Calculated properties

* low-density a-InGaZnO4 (ρ = 4.75 g/cm³), O atom (bonded to 3 In and 1 Zn; 3.39 Å from the defect) at interstitial H (charge -1; as a hydroxyl; nearest metals Zn at 2.4 Å, In at 2.7 Å, In at 2.8 Å, Zn at 2.9 Å and In at 2.9 Å): LAK on r²SCAN geometries (remark: such values missed their lab check; a learned potential made the glass; metals trap two of the electrons, and in HSE06 such forms are almost never as stable as charge +1; includes a lasting rearrangement of the glass) quadrupole coupling C_Q of ¹⁷O -2.45 MHz